DFT results

Na<sub>2</sub>WSe<sub>4</sub> (Pnma)
functional: r2SCAN+rVV10
magnetic moment per atom: 0.00 μB/atom

Hg<sub>2</sub>GeF<sub>6</sub> (R3m)
functional: r²SCAN
magnetic moment per atom: 0.00 μB/atom

cubic perovskite sodium antimonate
functional: HSE06
magnetic moment per atom: 0.00 μB/atom

BeB<sub>2</sub>CN<sub>4</sub> (Cm)
functional: r2SCAN+rVV10
magnetic moment per atom: 0.00 μB/atom